First-principles data

[r²SCAN] Nd5AsS4 in I4/mmm, #139: shear modulus μ = 44 GPa, Young's modulus (Y) = 114 GPa
[GGA-PBEsol] Bi6SbO12 in R-3: shear modulus μ = 30 GPa, Young's modulus (Y) = 83 GPa
[r²SCAN] Tl3BiTe in P2_1/m, #11: shear modulus μ = 8 GPa, Young's modulus (Y) = 20 GPa
[r²SCAN] Ba3Pb2(BO3)3Br in C2221: shear modulus μ = 24 GPa, Young's modulus (Y) = 63 GPa